Crystal	Symmetry	Case	Functional	Remark	Result
TiNbWN3	Cm, monoclinic	-	BLYP	-	density of states within about 0.2 eV of the Fermi energy 0.140 states/eV per atom
Ti3MoC4	R-3m, rhombohedral	-	GGA-PBEsol	-	density of states within about 0.2 eV of the Fermi energy 0.291 states/eV per atom; shear modulus (VRH average) 206.9 GPa; E_Hill 502.1 GPa; single-crystal elastic constant C11 566.7 GPa; single-crystal elastic constant C12 141.7 GPa; single-crystal elastic constant C13 169.6 GPa
Cu3Te2	P-3m1, trigonal	-	PBEsol+D3(BJ)	-	density of states within about 0.2 eV of the Fermi energy 0.305 states/eV per atom
tetragonal yttrium dicarbide	-	+2% uniaxial strain along [110]	N12	-	density of states within about 0.2 eV of the Fermi energy 0.258 states/eV per atom; average Fermi velocity 9.180 10⁵ m/s; total energy per atom referenced to zero strain 3.414 meV atom⁻¹; uniaxial stress σ (positive in tension) 3.862 GPa
Pt5Cd	C2/m	on the lattice of Pt5Zn	HSE	-	density of states within about 0.2 eV of the Fermi energy 0.684 states/eV per atom
SnSTe	P63mc, hexagonal	+2% uniaxial strain along [1-100]	HSE06+D3(BJ)	-	density of states within about 0.2 eV of the Fermi energy 0.098 states/eV per atom; total energy per atom referenced to zero strain 2.146 meV atom⁻¹; uniaxial stress σ (positive in tension) 1.422 GPa
InYO2	R-3m	-	optB86b-vdW	-	density of states within about 0.2 eV of the Fermi energy 0.211 states/eV per atom; average Fermi velocity 5.330 10⁵ m/s
TaBSe	R-3m	-	HSEsol	-	density of states within about 0.2 eV of the Fermi energy 0.157 states/eV per atom
A15 V3Ir	-	+2.25% shear strain between [001] and [110]	MS0	-	density of states within about 0.2 eV of the Fermi energy 0.448 states/eV per atom; total energy per atom referenced to zero strain 1.980 meV atom⁻¹; stress in shear 2.170 GPa
TiMo3N4	P-6m2, hexagonal	-	HSEsol	-	density of states within about 0.2 eV of the Fermi energy 0.317 states/eV per atom
SrPtSi2	R-3m, rhombohedral	-	r²SCAN	-	density of states within about 0.2 eV of the Fermi energy 0.279 states/eV per atom; average Fermi velocity 7.433 10⁵ m/s; intraband plasma frequency ωp (isotropic average) 4.598 eV; ωp (basal plane) 5.124 eV; intraband plasma energy for polarisation parallel to the c axis 3.302 eV; directionally averaged resistivity–mean free path product 18.59 10⁻¹⁶ Ω m²
SrAuSb	P-6m2	-	GGA-PBEsol	-	density of states within about 0.2 eV of the Fermi energy 0.287 states/eV per atom; average Fermi velocity 4.292 10⁵ m/s; shear modulus (VRH average) 26.34 GPa; E_Hill 68.15 GPa; single-crystal elastic constant C11 126.9 GPa; single-crystal elastic constant C12 68.66 GPa
TiNbAu	P4/nmm, tetragonal	+2.4% uniaxial strain along [100], other dimensions held	r2SCAN+rVV10	-	density of states within about 0.2 eV of the Fermi energy 0.869 states/eV per atom; total energy per atom referenced to zero strain 6.418 meV atom⁻¹; uniaxial stress σ (positive in tension) 5.012 GPa
Ta2Mo3C2N3	P-6m2	-	vdW-DF-cx	-	density of states within about 0.2 eV of the Fermi energy 0.289 states/eV per atom
1T-silicon ditelluride	P-3m1, trigonal	+2% uniaxial strain along [11-20], other dimensions held	r2SCAN+D3(BJ)	doubtful	density of states within about 0.2 eV of the Fermi energy 0.404 states/eV per atom
Ti2As3S	P4mm, tetragonal	-	revTPSS	doubtful	density of states within about 0.2 eV of the Fermi energy 0.326 states/eV per atom
Y2HfAs3	P-3m1, trigonal	-	AM05	-	density of states within about 0.2 eV of the Fermi energy 0.279 states/eV per atom
Mg2PtCu	P4/mmm, tetragonal	-	GGA-PBEsol	doubtful	density of states within about 0.2 eV of the Fermi energy 0.304 states/eV per atom; average Fermi velocity 8.965 10⁵ m/s
LaScRu	P4/nmm	-	GGA-PBEsol	-	density of states within about 0.2 eV of the Fermi energy 0.785 states/eV per atom; shear modulus (VRH average) 21.71 GPa; E_Hill 59.79 GPa; single-crystal elastic constant C11 88.25 GPa; single-crystal elastic constant C12 72.19 GPa; single-crystal elastic constant C13 73.33 GPa
Ge2Si3C3	Pm, monoclinic	-	LDA	-	density of states within about 0.2 eV of the Fermi energy 0.159 states/eV per atom
Ru2Al3	I4/mmm	+2% uniaxial strain along [100], other dimensions held	GGA-PBEsol	-	density of states within about 0.2 eV of the Fermi energy 0.279 states/eV per atom; total energy per atom referenced to zero strain 5.442 meV atom⁻¹; uniaxial stress σ (positive in tension) 6.366 GPa
Na2Pd3	Immm, orthorhombic	-	HISS	-	density of states within about 0.2 eV of the Fermi energy 0.306 states/eV per atom
ZrV2N	P4/nmm, tetragonal	-	rSCAN	-	density of states within about 0.2 eV of the Fermi energy 0.833 states/eV per atom
antiperovskite Gd3AlC	-	-	GGA-PBEsol	-	density of states within about 0.2 eV of the Fermi energy 0.562 states/eV per atom; spin polarization around the Fermi energy -17.81 %; maximum local spin moment 6.923 μ_B